DFT results

[r2SCAN+rVV10 with HSE06 band edges] rock-salt NbN(100) on AgGaSe2(101) (remark: this method failed a lab check: a barrier's change between two metals on one substrate): electron injection barrier = 0.873 eV, hole injection barrier = 0.516 eV
[r2SCAN+rVV10 with HSE06 band edges] TiAlN2(001) [rock salt (100)] on RuGa2(111) (remark: this method failed a lab check: a barrier's change between two metals on one substrate): electron injection barrier = 0.779 eV, hole injection barrier = -0.190 eV
[r2SCAN with HSE06 band edges] interface between PdSi and CdSe(0001) (remark: this method failed a lab check: a barrier's change between two contacts on one III–V crystal; this method failed a lab check: a barrier's change between two nitrides or other such compounds on Si or Ge): electron injection barrier = -0.120 eV, hole injection barrier = 1.53 eV
[r2SCAN+rVV10 with HSE06 band edges] TaMoN(001) on AlSb(100) (remark: this method failed a lab check: a barrier's change between two metals on one substrate): electron injection barrier = 1.03 eV, hole injection barrier = 0.529 eV
[r2SCAN+rVV10 with HSE06 band edges] R-3m Sb(0001) on I-42m Cu2ZnSiTe4(110) (remark: this method failed a lab check: a barrier's change between two metals on one substrate): electron injection barrier = 0.189 eV, hole injection barrier = 0.690 eV
[r2SCAN+rVV10 with HSE06 band edges] Co2FeGa(111) on zinc-blende BN(110) (remark: this method failed a lab check: a barrier's change between two metals on one substrate): electron injection barrier = 2.97 eV, hole injection barrier = 2.82 eV
[r2SCAN+rVV10 with HSE06 band edges] CaF2(111)–TiN(001) interface: electron injection barrier = 2.20 eV
[r2SCAN+rVV10 with HSE06 band edges] ZrSiS(001) on InSiTe3(0001) (remark: this method failed a lab check: a barrier's change between two metals on one substrate): electron injection barrier = 0.136 eV, hole injection barrier = 0.737 eV
[r2SCAN with HSE06 band edges] Cr on Si(110): electron injection barrier = 0.376 eV, hole injection barrier = 0.743 eV; vs lab value: Cr on Si: Schottky barrier for electrons 0.61 eV (300 K, n-type, approximate), Schottky barrier for holes 0.5 eV (300 K)
[r2SCAN+rVV10 with HSE06 band edges] ZrGe2(001) on B4C(010), lattice match 2 (remark: this method failed a lab check: a barrier's change between two metals on one substrate): electron injection barrier = 1.98 eV, hole injection barrier = 1.80 eV
[r2SCAN+rVV10 with HSE06 band edges] Al(111) on BiTaO4(010) (remark: this method failed a lab check: a barrier's change between two metals on one substrate): electron injection barrier = 1.55 eV, hole injection barrier = 2.67 eV
[r2SCAN+rVV10 with HSE06 band edges] fcc Co(111) on BaTiF6(11-20) (remark: this method failed a lab check: a barrier's change between two metals on one substrate): electron injection barrier = 0.635 eV, hole injection barrier = 6.00 eV